| formula | symmetry | theory | tuned short-range exact-exchange admixture [%] | spread Ω of the Wannier function used in the optimal tuning [Å²] |
|---|---|---|---|---|
| CsRbLu2O4 | P-6m2, hexagonal | an optimally tuned hybrid (PBE-based) | 24.1 | 1.63 |